At the HISS level, a 2D sheet of LiH₂N in C2/c, No. 15 (2-layer) shows a me* of 0.71 m_e. According to OFR2, Li6Be3Si2Ge in Imm2 (remark: doubtful) has a me* of 0.43 m_e. According to r2SCAN, BaScCuSe₃ (barium scandium copper selenide) in P2₁/m, No. 11 has a me* of 0.55 m_e. At the r2SCAN+D3(BJ) level, a 2D sheet of ZrSn₃S₇Se in Pm, No. 6 (2-layer) shows a me* of 0.37 m_e. According to HISS, zinc telluride in R3̄m, No. 166 (remark: doubtful) has a me* of 0.18 m_e. Measurements on ZnTe (phase not stated) find an electron mass of 0.124 m_e (1.5 K, polaron mass). According to LDA, Al₂AsSb in P3m1, No. 156 has a me* of 0.19 m_e. According to rVV10, a 2D sheet of PbCdSn₂S₄ (lead cadmium tin sulfide) in Pm, No. 6 (2-layer) (remark: doubtful: the gap is so narrow that the bands may be inverted) has a me* of 0.63 m_e. At the PBEsol level, KIrTeSe in C2/m, No. 12 (remark: doubtful) shows a me* of 0.27 m_e. At the PBEsol+D3(BJ) level, AgGaP2S6 in C2 shows a me* of 0.34 m_e. At the PBEsol+D3 level, BaCdOS in P6₃mc, No. 186 shows a me* of 0.23 m_e. At the r2SCAN+D3(BJ) level, a sheet of NiO2 in R-3m (4 layers) shows a me* of 0.85 m_e. According to r2SCAN, Fr₂PdBr₆ (francium palladium bromide) in Fm3̄m, No. 225 has a me* of 0.70 m_e.